| Crystal | System | Functional | Remark | ¹⁷O quadrupolar coupling constant C_Q [MHz] | EFG tensor asymmetry |
|---|---|---|---|---|---|
| amorphous InGaZnO4 of low density (4.75 g/cm³) | O atom (bonded to 1 In, 1 Ga and 1 Zn; 3.80 Å from the defect) at interstitial H (charge -1; as a hydroxyl; nearest metals Ga at 2.4 Å, In at 2.5 Å, In at 2.6 Å, In at 2.8 Å and Ga at 3.0 Å) | r²SCAN | such values missed their lab check; a learned potential made the glass; it may ionize in a larger cell; metals trap two of the electrons, and in HSE06 such forms are almost never as stable as charge +1 | 4.55 | 0.61 |